Computed values

r2SCANh gives thio-LISICON Li4GeS4 a reaction energy for hydrolysis to H2S of 0.01 eV per H₂O.
r2SCANh gives triclinic Li7P3S11 (space group P-1) (remark: the crystal is unstable) a reaction energy for hydrolysis to H2S of -0.99 eV per H₂O.